1. orthorhombic ZrScLiS4 in Imma, orthorhombic: r²SCAN shifted to the HSE06 gap refractive index n (λ → ∞) 2.55, ε∞ 6.48, refractive index n (λ = 589 nm) 2.86, long-wavelength refractive-index anisotropy 0.102, 589 nm birefringence 0.212, absorption threshold for vertical transitions at α = 1 μm⁻¹ 2.11 eV
2. monoclinic Zn8Ag in C2/m, monoclinic: r2SCAN bulk modulus B 96 GPa
3. orthorhombic AlAgCu2 in Pmmn, orthorhombic: r2SCAN avg. Bader vol. (Cu) 13.7 Å³, avg. Bader vol. (Ag) 18.3 Å³, avg. Bader vol. (Al) 8.7 Å³
4. A-site-ordered perovskite Mn4Cu3SmO12: r²SCAN+U Cu site magnetic moment without 4f moments -0.64 μB, Mn site magnetic moment without 4f moments 2.89 μB, O site magnetic moment without 4f moments -0.10 μB
5. orthorhombic TiDy2O5 in Pnma, orthorhombic: r2SCAN elastic shear modulus 73.1 GPa, Young's modulus E 189 GPa, Poisson's ratio 0.29, density 7.04 g/cm^3, incompressibility K 151 GPa, universal elastic anisotropy index 0.21
6. rhombohedral CaCoC2O6 in R-3, rhombohedral: r²SCAN+U bulk-to-shear modulus ratio 2.49, compressional wave velocity 6.89 km/s, vt 3.52 km/s, average speed of sound 3.95 km/s, Debye temperature 533 K, amorphous limit of the lattice thermal conductivity 1.6 W/m·K
7. triclinic C12H26Cl4N2O2Pt in P-1, triclinic: r²SCAN+rVV10 hydrostatic pressure coefficient of the energy gap -115 meV/GPa, computed ∂Eg/∂(ln V) 1.16 eV, computed volume deformation potential of the minimum direct band gap 1.08 eV, incompressibility K 10.1 GPa
8. tetragonal BYF in P4/mmm, tetragonal: r2SCAN computed band-gap energy 7.05 eV